OSn (#29), 2D sheet, 2 layers thick; HISS; E_vac − E_CBM 2.7 eV; vs experiment: OSn (P4/nmm): electron affinity = 3.8 eV (printed film about 4 nm thick, UPS)
PbS2Sn, (10-10) slab, t_film ≈ 8 Å, surface ∥ parent {211}_cubic, outermost Pb → Hg; PBEsol; E_vac − E_CBM 4.5 eV
K2NaNbSe4(100) surface (#121), 12.0 Å thin film; TASK; E_vac − E_CBM 3.4 eV
MoSeTe, 2D sheet; r²SCAN+D3(BJ); E_vac − E_CBM 3.9 eV
ClHOTh (#166), 2D sheet, 2 layers thick; HISS; E_vac − E_CBM 3.1 eV
DyLiSe2(11-20) surface (#166), 4.0 Å thin film; PBEsol; E_vac − E_CBM 4.9 eV
Mg2O3Zn(100) surface (#36), 9.8 Å thin film; PBEsol; E_vac − E_CBM 3.0 eV
AsLaPd(11-20) surface (#194), 6.5 Å thin film; HSE06 (remark: doubtful: this k-mesh is coarse for a metal); E_vac − E_CBM 3.5 eV
NbCuTe2 (P21/m), (010) surface, 7.5 Å film; PBEsol; E_vac − E_CBM 4.3 eV
Pb2Se3Tl2(110) surface (#12), 8.2 Å thin film; HSE06; E_vac − E_CBM 3.1 eV
ordered Cs0.5Rb0.5ZnP(11-20) surface (#164), 10.2 Å thin film; HSE06; E_vac − E_CBM 1.9 eV
ordered Mg0.5Cd0.5Se0.5Te0.5(010) surface (#9), 17.6 Å thin film; TM; E_vac − E_CBM 3.8 eV
AcNaPb2S4(100) surface (#139), 8.9 Å thin film; r²SCAN; E_vac − E_CBM 3.0 eV
I6SnSr2 (#12), 2D sheet, 1-layer; HLE17; E_vac − E_CBM 4.5 eV
BaBe2N2(101) surface (#140), 7.0 Å thin film; HSE06; E_vac − E_CBM 1.5 eV
CaHfO3(11-20) surface (#148), 8.3 Å thin film; PBEsol; E_vac − E_CBM 2.3 eV
Hf2SnS6, sheet; HISS; E_vac − E_CBM 5.6 eV
Cu2F8Zr(101) surface (#97), 4.7 Å thin film; r²SCAN; E_vac − E_CBM 6.0 eV
AsGePZn(010) surface (#9), 11.8 Å thin film; r²SCAN+D3(BJ); E_vac − E_CBM 4.6 eV
Ca2CdI6 (P-31m), sheet, 1 layer; LDA; E_vac − E_CBM 4.0 eV
HgS3Zn2(11-20) surface (#160), 7.8 Å thin film; PBEsol; E_vac − E_CBM 4.2 eV
TaSe2H (R3m), sheet, 3 layers; HSE12s (remark: doubtful); E_vac − E_CBM 3.7 eV
FSe2SrY(100) surface (#129), 6.1 Å thin film; PBEsol; E_vac − E_CBM 4.8 eV
CdTe(010) surface (#61), 4.6 Å thin film; HLE17; E_vac − E_CBM 4.2 eV; vs experiment: CdTe (cubic, F-43m): electron affinity = 4.28 eV
Ni4O5Zn, (001) slab, t_film ≈ 7 Å, surface ∥ parent {110}_cubic, outermost Ni → Mn; PBEsol+U; E_vac − E_CBM 3.7 eV
AlBCu2S4(100) surface (#82), 5.1 Å thin film; PBEsol (remark: doubtful: the cells may differ in a second way, such as a distortion that only some of them made, so their differences needn't come from the stated change); E_vac − E_CBM 4.4 eV
ordered Cd0.4Hg0.2Zn0.4Se(11-20) surface (#160), 8.3 Å thin film; PBEsol; E_vac − E_CBM 4.4 eV
BaNb2O6(100) surface (#55), 6.1 Å thin film; HSEsol; E_vac − E_CBM 2.9 eV
ordered ScSbSe1.5Te1.5 (#8), 2D sheet, 1-layer; r²SCAN+rVV10 (remark: doubtful); E_vac − E_CBM 4.1 eV
chalcopyrite AlLiTe2(110) surface, 11.2 Å thin film; r²SCAN; E_vac − E_CBM 3.4 eV
Al2AsGaSb2(010) surface (#8), 6.4 Å thin film; WC; E_vac − E_CBM 4.9 eV
CdInPSe(11-20) surface (#160), 4.2 Å thin film; EV93; E_vac − E_CBM 3.2 eV